Computed values

Crystal  Symmetry  Case  Theory  Remark  Result
trigonal LiMg<sub>2</sub>Ni<sub>3</sub>H<sub>9</sub>  P-3m1, no. 164  -  LAK  -  N(E) within ~0.4 eV of E<sub>F</sub> 0.134 states/eV per atom
tetragonal Co<sub>5</sub>Pd<sub>3</sub>  I4/mmm, no. 139  Ni<sub>Co</sub> center (next to 8 Co and 4 Pd), Ni doping level: 20%  HSE06  -  N(E) within ~0.4 eV of E<sub>F</sub> 0.394 states/eV per atom; spin polarization near the Fermi level -48.70 %; total magnetic moment per cell 10.21 Bohr magnetons; maximum site-projected spin moment 2.283 Bohr magnetons
NbMo5Pt2  P-4m2  neutral Pt vacancy, 32-atom cell  PBEsol  -  N(E) within ~0.4 eV of E<sub>F</sub> 1.022 states/eV per atom
orthorhombic Sc<sub>4</sub>Ru<sub>3</sub>Rh  Fmmm, no. 69  -  r2SCAN  -  N(E) within ~0.4 eV of E<sub>F</sub> 0.626 states/eV per atom
Au7AgIn6Sn2  Pmm2  neutral In interstitial, 32-atom cell  r2SCAN  -  N(E) within ~0.4 eV of E<sub>F</sub> 0.311 states/eV per atom
trigonal La<sub>3</sub>RhAg<sub>2</sub>In<sub>3</sub>  P31m, no. 157  In<sub>Ag</sub> (q = 0) center, 27-atom simulation cell  optB88-vdW  -  N(E) within ~0.4 eV of E<sub>F</sub> 0.856 states/eV per atom
trigonal TiV<sub>3</sub>C<sub>2</sub>P<sub>2</sub>  P3m1, no. 156  N<sub>i</sub> (q = 0) center, 32-atom simulation cell  LDA  -  N(E) within ~0.4 eV of E<sub>F</sub> 0.450 states/eV per atom
monoclinic Hf<sub>3</sub>Zr<sub>3</sub>Nb<sub>2</sub>N<sub>8</sub>  C2/m, no. 12  C<sub>i</sub> (q = 0) center, 48-atom simulation cell  PBEsol  doubtful: it relaxed to a cell whose proportions differ from the given one's by over 8%  N(E) within ~0.4 eV of E<sub>F</sub> 0.309 states/eV per atom